Calculated properties

MgAl$_2$GeO$_6$ [C2/c] / r²SCAN / mean Bader charge (Mg) 1.78 e / mean Bader charge (Al) 2.58 e / mean Bader charge (Ge) 2.45 e / mean Bader charge (O) -1.56 e